DFT results

- cubic AlAs(110)/monoclinic Ca3WO6(10-1): r²SCAN+rVV10 work of separation (WoS) 1.82 J/m^2, shortest distance across the interface 1.76 angstrom, interface dipole 1.76 eV
- cubic BeTe(110)/tetragonal ZnSnAs2(110), lattice match 4: r²SCAN+rVV10 interfacial separation energy per unit area 0.53 J/m^2, minimum film–substrate interatomic distance 2.19 angstrom, interface dipole -0.12 eV
- orthorhombic SrZnO2(001)/monoclinic SrBiO3(011): r²SCAN+rVV10 work of separation (WoS) 1.01 J/m^2, shortest distance across the interface 2.35 angstrom, interface dipole 0.43 eV
- cubic RbCaF3(110)/rhombohedral LaAlO3(10-14): r²SCAN+rVV10 work of separation (WoS) 1.35 J/m^2, shortest distance across the interface 1.85 angstrom, interface dipole -0.85 eV
- cubic NdZn(110)/monoclinic AlGa3N4(010) [wurtzite (11-20)]: r²SCAN+rVV10 (remark: this method failed a lab check: work of separation) work of separation (WoS) 1.99 J/m^2
- rhombohedral PdCoO2(0001)/monoclinic B4C(010): r²SCAN+rVV10 (remark: this method failed a lab check: work of separation) work of separation (WoS) 4.87 J/m^2
- TiSi2(021) (Cmcm)/orthorhombic Ru2Si(010): r²SCAN+rVV10 work of separation (WoS) 3.86 J/m^2, shortest distance across the interface 2.24 angstrom, V_CPD -0.07 eV
- orthorhombic LaOS(110)/trigonal Pr2O2Se(0001): r²SCAN+rVV10 work of separation (WoS) 0.82 J/m^2, shortest distance across the interface 2.32 angstrom, interface dipole -0.70 eV
- Rh(001) on MoO2(100) (tugarinovite structure): r²SCAN+rVV10 (remark: this method failed its lab check) interfacial cleavage energy 2.49 J/m^2, effective work of adhesion min(W_sep, 2γ_metal) 2.49 J/m^2, angle of contact 101 deg
- orthorhombic Cu2CdSiSe4(110)/orthorhombic InGaN2(110) [wurtzite (10-10)]: r²SCAN+rVV10 work of separation (WoS) 0.59 J/m^2, shortest distance across the interface 1.87 angstrom, interface dipole -0.24 eV
- hexagonal TaB2(10-11)/rhombohedral Ga2O3(0001): r²SCAN+rVV10 (remark: this method failed a lab check: work of separation) work of separation (WoS) 1.24 J/m^2
- rhombohedral GeTe(11-20)/cubic LiZnN(110): r²SCAN+rVV10 work of separation (WoS) 1.13 J/m^2, shortest distance across the interface 1.85 angstrom, interface dipole 1.49 eV